DFT results

DFT (LDA) gives orthorhombic Sn2CdPb3TeSe5 [No. 65] (remark: doubtful: it includes the strain energy of another functional's geometry) a ΔE_mix vs. Cmmm Pb3CdSn2Te6 and Cmmm Pb3CdSn2Se6 of 12.99 meV per atom.
DFT (r2SCAN) gives orthorhombic Sn2CdPb3Te3Se3 [No. 38] (remark: doubtful: it includes the strain energy of another functional's geometry) a ΔE_mix vs. Cmmm Pb3CdSn2Te6 and Cmmm Pb3CdSn2Se6 of 23.73 meV per atom.
DFT (PBEsol) predicts that orthorhombic Sn2CdPb3Te4Se2 [No. 65] (remark: doubtful: the cell and its end members may not have kept one structure) has a ΔE_mix vs. Cmmm Pb3CdSn2Te6 and Cmmm Pb3CdSn2Se6 of 28.62 meV per atom.